Computed values

According to LDA, fluorite-type nickel disilicide has a near-Fermi-level density of states (DOS, window half-width ≈ 0.2 eV) of 0.294 states/eV per atom, a ⟨v_F⟩ of 6.610 10⁵ m/s, a Hill shear modulus of 54.35 GPa, a Hill Young's modulus E_H of 147.0 GPa, a c11 of 207.6 GPa and a c12 of 145.2 GPa.

According to HSE06, Sc2Pb (space group P4/nmm) has a near-Fermi-level density of states (DOS, window half-width ≈ 0.2 eV) of 0.261 states/eV per atom.

At the PBEsol level, Ni4Co2AuIn3 (space group Pm) (biaxially strained by +1.5% in the (001) plane, cell otherwise fixed) shows a near-Fermi-level density of states (DOS, window half-width ≈ 0.2 eV) of 1.091 states/eV per atom, a spin polarization P close to the Fermi level of -54.59 %, a maximum atom-resolved spin moment of 1.894 μB, an energy difference ΔE with respect to the unstrained lattice of 5.824 meV/atom and a mean in-plane stress σ_∥ (positive = tensile) of 3.976 GPa.

According to v2-sregTM, CaCoNiGa2 (space group P4_2/mmc) has a near-Fermi-level density of states (DOS, window half-width ≈ 0.2 eV) of 0.533 states/eV per atom.

At the LAK level, SrSnS3 (space group Pm-3m) shows a near-Fermi-level density of states (DOS, window half-width ≈ 0.2 eV) of 0.377 states/eV per atom.

At the WC level, tungstic oxide (space group P6/mmm) (in the unit cell of UO3) shows a near-Fermi-level density of states (DOS, window half-width ≈ 0.2 eV) of 0.147 states/eV per atom.

At the LAK level, Ta3Co5 (space group Cmmm) shows a near-Fermi-level density of states (DOS, window half-width ≈ 0.2 eV) of 0.800 states/eV per atom.

According to revTPSS, HTT La2NiO4 (+2% (001) biaxial strain) has a near-Fermi-level density of states (DOS, window half-width ≈ 0.2 eV) of 0.178 states/eV per atom, a spin polarization P close to the Fermi level of -59.43 % and a maximum atom-resolved spin moment of 1.415 μB. In the lab, unstrained La2NiO4 (phase not stated) shows an ordered moment of 1.68 μB (for Ni, neutron diffraction).